Calculated properties

compound  space group  system  method  CO adsorption energy (RPA) [eV]
Ca2Pd5Ga4(001) surface  Fmmm, no. 69  -  RPA, on RPBE's structures  -0.64
NiGe2  Fm-3m  (111) surface, sites: 2  RPA, on RPBE's structures  -0.26
Ni3Ga2Al(010) surface  Cmmm, no. 65  sites: 2  RPA, on RPBE's structures  -0.72
PtGa(10-10) surface  P6_3/mmc, no. 194  sites: 2  RPA, on RPBE's structures  -0.13